DFT results

Calculations on (cyclopentadienyl)tris(dimethylamido)hafnium adsorbed on a full inhibitor layer of hexanethiol (bound by HexSH → C6H13S* + ½ H2; 5.7 per nm²) on Ru(0001) (clean surface) (at a gas pressure of 10 Pa, in a 1.57 nm² simulation cell) with transition-state theory on optB88-vdW//r²SCAN+rVV10 (remark: not checked against measurements; with estimated vibrations) yield a log10 of the equilibrium fractional coverage of the molecular (non-dissociated) precursor state at 250 °C, ignoring its reactions of -9.9.